{"formula": "Si3N4 (amorphous, 4.3 NH2 + 4.3 NH per nm²)", "case": "surface N atom (bonded to 2 H and Si, and to Zr of the adsorbate; donating 2 H bonds to N; 0.8 Å below the adsorbate-free surface's top heavy atom) beside intact adsorbed ZrCp(NMe2)3, surface coverage 0.86 nm⁻²", "xc": "r²SCAN on r²SCAN+rVV10 geometries", "remark": "one small patch, and a learned potential made the glass; the surface is metastable, as it has a lower form; partly dissociated, with a bond stretched by over 18%; a bond of the surface opens", "ground-state q_Bader(N) [e]": -1.74, "net Bader charge of the core-ionized nitrogen atom, core-hole charge included [e]": -1.49}